| compound | symmetry | case | theory | remark | formation enthalpy [eV] |
|---|---|---|---|---|---|
| Fe<sub>4</sub>LaO<sub>12</sub>Sr<sub>3</sub> | Im-3m, cubic | neutral vacancy on the strontium sublattice (V<sub>Sr</sub>), 40-atom cell, from the pure elements | PBEsol | doubtful | 7.37 |
| As<sub>6</sub>MoTaW<sub>2</sub> | Cm, monoclinic | neutral vacancy on the tungsten sublattice (V<sub>W</sub>) (6-fold site), 30-atom cell, from the pure elements | PBEsol | - | 1.94 |
| NbS<sub>6</sub>Se<sub>2</sub>W<sub>3</sub> | P3m1, trigonal | neutral vacancy on the niobium sublattice (V<sub>Nb</sub>), 48-atom cell, from the pure elements | r2SCAN-L | doubtful: it includes the strain energy of another functional's geometry | 5.46 |
| In<sub>2</sub>Ti<sub>9</sub>Zn | P4/mmm, tetragonal | neutral vacancy on the titanium sublattice (V<sub>Ti</sub>) (site 4 of 4), 24-atom cell, from the pure elements | HSE06 | doubtful: it includes the strain energy of another functional's geometry | 2.09 |
| Ca<sub>2</sub>O<sub>3</sub>Zn | Immm, orthorhombic | neutral calcium on the zinc site (Ca<sub>Zn</sub>), 30-atom cell, from the pure elements | PBEsol | - | -3.39 |
| TiNi2Al5 | I4/mmm | neutral C interstitial, 32-atom cell, from the pure elements | PET-OMAD-S (machine-learned potential) | - | 0.42 |
| InB4Sb5 | Cm | neutral B vacancy (site 2 of 2), 30-atom cell, from the pure elements | SevenNet-0 (machine-learned potential) | - | -0.20 |
| LuHCl | - | neutral H vacancy in a sheet, 24-atom cell, from the pure elements | PET-OMat-S (machine-learned potential) | - | 0.97 |
| LiO<sub>6</sub>RuSc<sub>2</sub> | P2<sub>1</sub>/c, monoclinic | neutral vacancy on the ruthenium sublattice (V<sub>Ru</sub>), 40-atom cell, from the pure elements | SevenNet-0 (machine-learned potential) | not the ground state | 5.73 |
| LaZrNO2 | Pnma | neutral O interstitial, 40-atom cell, from the pure elements | SevenNet-0+D3(BJ) (machine-learned potential) | - | -0.96 |
| Co<sub>7</sub>Ti | Fm-3m, cubic | neutral vacancy on the titanium sublattice (V<sub>Ti</sub>), 32-atom cell, Ti-rich | r2SCAN | doubtful | 2.28 |
| Al<sub>8</sub>CaNi<sub>4</sub> | C2/m, monoclinic | neutral vacancy on the aluminum sublattice (V<sub>Al</sub>) (14-fold site), 26-atom cell, from the pure elements | PBEsol | - | 1.95 |
| Se<sub>10</sub>Sn<sub>3</sub>Ta<sub>2</sub> | P-1, triclinic | neutral selenium on the tin site (Se<sub>Sn</sub>) (site 2 of 2), 30-atom cell, from the pure elements | PET-MAD-S 1.6 (machine-learned potential) | doubtful: it includes the strain energy of another functional's geometry | 1.82 |
| Ge<sub>4</sub>Sb<sub>2</sub>Te<sub>7</sub> | R-3m, rhombohedral | neutral vacancy on the germanium sublattice (V<sub>Ge</sub>) (site 2 of 2), 52-atom cell, from the pure elements | PET-MAD-S 1.6 (machine-learned potential) | doubtful: it includes the strain energy of another functional's geometry | -0.20 |
| Al<sub>4</sub>As<sub>3</sub>Ga<sub>4</sub>N<sub>5</sub> | Cm, monoclinic | neutral vacancy on the aluminum sublattice (V<sub>Al</sub>) (next to 2 N), 32-atom cell, from the pure elements | vdW-DF-cx | doubtful: it includes the strain energy of another functional's geometry | 2.06 |
| NbIr7 | Fm-3m | neutral Ir vacancy (next to 12 Ir), 32-atom cell, Ir-rich | PET-OMAD-S (machine-learned potential) | - | 1.88 |
| ordered In<sub>0.125</sub>Ga<sub>0.25</sub>Al<sub>0.625</sub>P | Pm, monoclinic | neutral vacancy on the phosphorus sublattice (V<sub>P</sub>) (site 6 of 8), 32-atom cell, from the pure elements | HSE06 | doubtful: it includes the strain energy of another functional's geometry | 4.65 |
| Cl<sub>6</sub>LiRbTe | P312, trigonal | neutral interstitial krypton atom (Kr<sub>i</sub>), 27-atom cell, from the pure elements | SevenNet-l3i5 (machine-learned potential) | - | 1.46 |
| RuCu3Al4 | P4/mmm | neutral Cu vacancy (site 2 of 3), 32-atom cell, from the pure elements | PET-OMAD-S (machine-learned potential) | - | 0.30 |
| ZrV3C4 | R-3m | neutral V vacancy (site 1 of 2), 32-atom cell, from the pure elements | PBEsol | - | 6.22 |
| Ba2LaZrO6 | C2/m | neutral Ba vacancy, 30-atom cell, from the pure elements | HSE06 | doubtful: it includes the strain energy of another functional's geometry | 6.82 |
| Ni<sub>7</sub>V | P-6m2, hexagonal | neutral vacancy on the nickel sublattice (v<sub>Ni</sub>) (site 1 of 3), 24-atom cell, Ni-rich | PBEsol | - | 1.65 |
| Sb<sub>2</sub>ZnZr<sub>6</sub> | P31m, trigonal | neutral interstitial hydrogen atom (H<sub>i</sub>), 27-atom cell, from the pure elements | optPBE-vdW | doubtful: it includes the strain energy of another functional's geometry | -0.70 |
| Ti3CuAl2 | P2/m | neutral Al vacancy (site 1 of 3), 24-atom cell, from the pure elements | HSE06 | doubtful: it includes the strain energy of another functional's geometry | 3.16 |
| Ba<sub>2</sub>LaO<sub>7</sub>Ti<sub>2</sub> | I4/mmm, tetragonal | neutral vacancy on the barium sublattice (V<sub>Ba</sub>), 24-atom cell, from the pure elements | HSE06 | doubtful: it includes the strain energy of another functional's geometry | 1.05 |
| Cs<sub>3</sub>F<sub>6</sub>Ir | C2/m, monoclinic | neutral interstitial oxygen atom (O<sub>i</sub>), 30-atom cell, from the pure elements | r2SCAN | - | -0.57 |
| Fe<sub>3</sub>Mg<sub>2</sub>P | R-3m, rhombohedral | neutral vacancy on the phosphorus sublattice (V<sub>P</sub>), 24-atom cell, from the pure elements | r2SCAN | not the ground state | 3.47 |
| ordered TiSi<sub>0.75</sub>Ge<sub>0.25</sub> | P2/m, monoclinic | neutral titanium on the silicon site (Ti<sub>Si</sub>) (site 3 of 3), 32-atom cell, from the pure elements | r2SCAN+D3(BJ)-ATM | - | 0.59 |
| Al<sub>7</sub>As<sub>6</sub>P | R3m, rhombohedral | neutral vacancy on the arsenic sublattice (V<sub>As</sub>) (site 6 of 6), 42-atom cell, from the pure elements | SevenNet-l3i5 (machine-learned potential) | - | 3.54 |
| NbTa<sub>2</sub>W<sub>5</sub> | Pmm2, orthorhombic | neutral tungsten on the niobium site (W<sub>Nb</sub>), 32-atom cell, from the pure elements | SOGGA | doubtful: it includes the strain energy of another functional's geometry | 0.11 |
| Pd<sub>4</sub>Sr<sub>2</sub>Zn<sub>5</sub> | Fmmm, orthorhombic | neutral vacancy on the palladium sublattice (V<sub>Pd</sub>), 33-atom cell, from the pure elements | PET-OMAD-S (machine-learned potential) | - | 1.61 |
| In4P2AsSb | P3m1 | neutral Sb-on-In antisite (next to 1 As and 3 Sb), 32-atom cell, from the pure elements | WC | doubtful: it includes the strain energy of another functional's geometry | 1.22 |